{"compound": "gas-phase dissociative ionization e⁻ + SiH3Me → SiH3 + CH3⁺ + 2 e⁻", "method": "r2SCAN-D4//ωB97X-D3(BJ)", "remark": "not checked against measurements", "thermochemical threshold energy at 0 K [eV]": 13.60}
{"compound": "gas-phase dissociative electron attachment e⁻ + FeCpCl → FeCp + Cl⁻", "method": "r2SCAN-D4//ωB97X-D3(BJ)", "remark": "not checked against measurements; a ground state's spin is unsure", "thermochemical threshold energy at 0 K [eV]": 1.22}